{"formula": "layered hexagonal MgMoN2", "xc": "HSE", "computed Eg [eV]": 1.25}
{"formula": "AgAlSiSe4", "sg": "I-4, #82", "xc": "HSE", "computed Eg [eV]": 2.94}
{"formula": "SnNbO4", "sg": "Cm, #8", "xc": "HSE", "computed Eg [eV]": 1.96}
{"formula": "LaNbN2", "sg": "P63/mmc", "xc": "HSE", "computed Eg [eV]": 0.00}
{"formula": "Cu7Zn4Ge", "sg": "P-1, #2", "xc": "r²SCAN", "computed Eg [eV]": 0.00}
{"formula": "Ca7Pd8ScTe8O48", "sg": "P1, #1", "xc": "r2SCANh", "computed Eg [eV]": 1.62}
{"formula": "Na3SrMnN3", "sg": "P-31m, #162", "xc": "HSE", "computed Eg [eV]": 0.00}
{"formula": "rock salt LaSe", "sg": "Fm-3m, #225", "expt.": "band gap = 0 eV (NaCl type, a metal, no gap)", "xc": "r²SCAN", "computed Eg [eV]": 0.00}
{"formula": "In(SH)S", "sg": "Pmn21, #31", "xc": "HSE", "computed Eg [eV]": 1.95}
{"formula": "BaV2O6", "sg": "C222, #21", "xc": "DD-RSH-CAM with spin-orbit coupling", "computed Eg [eV]": 6.23}
{"formula": "triclinic CaHPO4", "sg": "P1, #1", "xc": "HSE", "computed Eg [eV]": 7.38}
{"formula": "ZrI2", "sg": "Pmn21, #31", "expt.": "band gap = 0.1 eV (β (WTe2 type), approximate, electrical)", "xc": "HSE", "computed Eg [eV]": 0.68}
{"formula": "ScIn2Se4", "sg": "R-3m, #166", "xc": "optB86b-vdW", "computed Eg [eV]": 0.00}
{"formula": "Ag2CdSiSe4", "sg": "I-42m, #121", "xc": "DD-r2SCANH with spin-orbit coupling", "computed Eg [eV]": 1.61}
{"formula": "CdAlSbTe", "sg": "R3m, #160", "xc": "an optimally tuned hybrid with spin-orbit coupling", "computed Eg [eV]": 1.69}
{"formula": "Rb2Zn3S4", "sg": "Ibam, #72", "xc": "HSE", "computed Eg [eV]": 3.82}
{"formula": "Ag2MgSnS4", "sg": "I-42m, #121", "xc": "HSE", "computed Eg [eV]": 1.65}
{"formula": "SnP2Se6", "sg": "R3, #146", "xc": "r2SCAN+rVV10", "computed Eg [eV]": 0.87}
{"formula": "Sc2GaTe", "sg": "R-3m", "xc": "r2SCAN+rVV10", "computed Eg [eV]": 0.00}
{"formula": "RhAl15Bi8As8", "sg": "C2, #5", "xc": "HSE", "computed Eg [eV]": 0.46}
{"formula": "ThAsTe", "sg": "P4/nmm", "xc": "HSE06 with spin-orbit coupling", "computed Eg [eV]": 0.00}
{"formula": "Pb2TmSbO6", "sg": "C2/c, #15", "xc": "DD-RSH-CAM", "remark": "4f levels left out", "computed Eg [eV]": 4.59}
{"formula": "chalcopyrite BeSnAs2", "xc": "QSGW", "computed Eg [eV]": 1.69}
{"formula": "Sr2BeSi2O7", "sg": "P-421m, #113", "xc": "HSE", "computed Eg [eV]": 6.80}
{"formula": "CdZnGe2As4", "sg": "I-4", "xc": "HSE", "computed Eg [eV]": 0.68}
{"formula": "PuGa4", "sg": "Imma", "xc": "r²SCAN", "computed Eg [eV]": 0.00}
{"formula": "BaZnO2", "sg": "P3121, #152", "xc": "DD-RSH-CAM with spin-orbit coupling", "computed Eg [eV]": 5.47}
{"formula": "Bi2SiTe4", "sg": "R-3m, #166", "xc": "HSE", "computed Eg [eV]": 0.83}
{"formula": "2H-WSe2", "sg": "P63/mmc", "expt.": "band gap = 1.2 eV (layer-type)", "xc": "an optimally tuned hybrid with spin-orbit coupling", "computed Eg [eV]": 1.20}
{"formula": "ordered Hg0.5Cd0.5Se", "sg": "P-4m2, #115", "xc": "HSE", "computed Eg [eV]": 0.63}
{"formula": "Cs16Ag8BiSc7Br48", "sg": "Fm-3m, #225", "xc": "HSEsol", "computed Eg [eV]": 3.45}
{"formula": "magnesite (MgCO3)", "sg": "R-3c, #167", "xc": "GW (G₀W₀@r2SCAN)", "computed Eg [eV]": 9.15}